Calculated properties

Calculations on La6Sb5As [C2/m] with r²SCAN+rVV10 yield a ⟨q_Bader⟩(La) of 1.61 e, a ⟨q_Bader⟩(Sb) of -1.59 e and a ⟨q_Bader⟩(As) of -1.71 e. Calculations on Pr11Ni4In9 [Cmmm] with DFT-r2SCAN yield a ⟨q_Bader⟩(Pr) of 1.22 e, a ⟨q_Bader⟩(Ni) of -1.15 e and a ⟨q_Bader⟩(In) of -0.98 e.